DFT results

[our DFT code (LDA)] isolated Tl atom in bulk Cu subjected to −0.5 GPa at 450 °C (remark: positive pressure is hydrostatic tension): barrier for the solute jump into a neighboring vacancy = 0.317 eV, impurity relaxation volume = 11.8 Å³, effective attempt frequency = 2.20 THz, solute diffusion coefficient as log₁₀ D (D in cm²/s) = -14.29
[VASP (PBE)] isolated Sb atom in bulk Cu subjected to −0.8 GPa at 415 °C (remark: positive pressure is hydrostatic tension): barrier for the solute jump into a neighboring vacancy = 0.445 eV, impurity relaxation volume = 12.3 Å³, effective attempt frequency = 3.14 THz, solute diffusion coefficient as log₁₀ D (D in cm²/s) = -12.60